DFT results

a-In–Ga–Zn–O with cation ratio In:Ga:Zn = 4:2:3, O atom (bonded to 3 In and 1 Zn; 3.41 Å from the defect) at an O vacancy holding two H (charge 0; as two H on metals; the missing O was bonded to 4 In; nearest metals In at 2.1 Å, In at 2.2 Å, In at 2.6 Å, In at 2.6 Å and In at 3.3 Å) by HSE06 on r2SCAN geometries (remark: such values missed their lab check; a learned potential made the glass; the sign means little, as η is near 1) → ¹⁷O quadrupolar coupling constant C_Q -2.29 MHz